We ran r²SCAN on a Zn atom (neighbours O at 1.91, 1.98, 2.08 and 2.24 Å; H at 1.79 Å; nearest metal In at 3.08 Å; 1.79 Å from the defect) at interstitial H (charge -1; as H on metal; nearest metals Zn at 1.8 Å, In at 2.0 Å, Ga at 2.8 Å, Ga at 3.1 Å and In at 3.2 Å) in InGaZnO₄ in the amorphous state (remark: not checked against measurements; a learned potential made the glass; usually not the lowest form at this charge; without the cell's charged background, about 0.2 eV higher per unit of positive charge; with the core hole its sign may differ) and found that its initial-state Zn 1s core-level binding energy shift relative to the Zn average in the defect-free film is 0.12 eV and its initial-state chemical shift of the Zn 1s XPS binding energy from the same atom's defect-free value is 0.40 eV.
When a Zn atom (bonded to 4 O; 2.68 Å from the defect) at interstitial H (charge -1; as a hydroxyl; nearest metals Zn at 2.4 Å, Zn at 2.7 Å, In at 2.7 Å, In at 2.7 Å and In at 2.8 Å) in amorphous In-Ga-Zn oxide (In:Ga:Zn = 1:3:6) is calculated with r²SCAN (remark: not checked against measurements; a learned potential made the glass; metals trap two of the electrons, and in HSE06 such forms are almost never as stable as charge +1; includes a lasting rearrangement of the glass; without the cell's charged background, about 0.2 eV higher per unit of positive charge; with the core hole its sign may differ), the initial-state Zn 1s core-level binding energy shift relative to the Zn average in the defect-free film is 0.09 eV and the initial-state chemical shift of the Zn 1s XPS binding energy from the same atom's defect-free value is 0.34 eV.
We ran r²SCAN on a Zn atom (bonded to 4 O; 3.39 Å from the defect) at interstitial H (charge -1; as H on metal; nearest metals Zn at 1.9 Å, In at 2.0 Å, In at 2.2 Å, Zn at 3.2 Å and Ga at 3.3 Å) in a-InGaZnO (In:Ga:Zn = 5:1:6) (remark: not checked against measurements; a learned potential made the glass; usually not the lowest form at this charge; without the cell's charged background, about 0.2 eV higher per unit of positive charge; with the core hole its sign may differ) and found that its initial-state Zn 1s core-level binding energy shift relative to the Zn average in the defect-free film is 0.17 eV and its initial-state chemical shift of the Zn 1s XPS binding energy from the same atom's defect-free value is -0.02 eV.
We ran r²SCAN on a Zn atom (bonded to 4 O; 2.76 Å from the defect) at interstitial H (charge +1; as a hydroxyl; nearest metals Zn at 2.4 Å, Zn at 2.4 Å, Zn at 2.4 Å, Zn at 2.5 Å and Zn at 2.5 Å) in a-InZnO (In:Zn = 1:5) (remark: not checked against measurements; a learned potential made the glass; without the cell's charged background, about 0.2 eV higher per unit of positive charge; with the core hole its sign may differ) and found that its initial-state Zn 1s core-level binding energy shift relative to the Zn average in the defect-free film is 0.20 eV and its initial-state chemical shift of the Zn 1s XPS binding energy from the same atom's defect-free value is 0.12 eV.
When a Zn atom (bonded to 4 O; 2.59 Å from the defect) at interstitial H (charge +1; as a hydroxyl; nearest metals Zn at 2.3 Å, In at 2.5 Å, Zn at 2.6 Å, In at 2.7 Å and Zn at 3.2 Å) in a-InGaZnO (In:Ga:Zn = 1:1:2) is calculated with r²SCAN (remark: not checked against measurements; a learned potential made the glass; without the cell's charged background, about 0.2 eV higher per unit of positive charge; with the core hole its sign may differ), the initial-state Zn 1s core-level binding energy shift relative to the Zn average in the defect-free film is 0.01 eV and the initial-state chemical shift of the Zn 1s XPS binding energy from the same atom's defect-free value is 0.09 eV.
We ran r²SCAN on a Zn atom (bonded to 4 O; 1.72 Å from the defect) at an O vacancy (charge 0; the missing O was bonded to 2 Ga and 1 Zn; nearest metals Ga at 1.4 Å, Ga at 1.6 Å, Zn at 1.7 Å, Ga at 3.1 Å and Ga at 3.5 Å) in a-InGaZnO (In:Ga:Zn = 1:1:4) (remark: not checked against measurements; a learned potential made the glass; with the core hole its sign may differ) and found that its initial-state Zn 1s core-level binding energy shift relative to the Zn average in the defect-free film is 0.95 eV and its initial-state chemical shift of the Zn 1s XPS binding energy from the same atom's defect-free value is 0.88 eV.
When a Zn atom (bonded to 5 O; 3.27 Å from the defect) at an O vacancy holding two H (charge 0; as two H on metals; the missing O was bonded to 1 In and 3 Zn; nearest metals Zn at 1.9 Å, Zn at 2.1 Å, Zn at 2.2 Å, In at 2.3 Å and Zn at 3.0 Å) in a-InZnO (In:Zn = 1:3) is calculated with r²SCAN (remark: not checked against measurements; a learned potential made the glass; with the core hole its sign may differ), the initial-state Zn 1s core-level binding energy shift relative to the Zn average in the defect-free film is -0.16 eV and the initial-state chemical shift of the Zn 1s XPS binding energy from the same atom's defect-free value is 0.06 eV.
When a Zn atom (neighbours O at 1.87, 1.91 and 1.97 Å; nearest metal Ga at 2.88 Å; 2.3 Å from the defect) at an O vacancy (charge +2; the missing O was bonded to 1 Ga and 3 Zn; nearest metals Zn at 2.1 Å, Zn at 2.2 Å, Zn at 2.3 Å, Ga at 2.4 Å and Zn at 3.5 Å) in a-GaZnO (Ga:Zn = 1:5) is calculated with r²SCAN (remark: not checked against measurements; a learned potential made the glass; includes a lasting rearrangement of the glass; without the cell's charged background, about 0.2 eV higher per unit of positive charge; with the core hole its sign may differ), the initial-state Zn 1s core-level binding energy shift relative to the Zn average in the defect-free film is 1.08 eV and the initial-state chemical shift of the Zn 1s XPS binding energy from the same atom's defect-free value is 1.24 eV.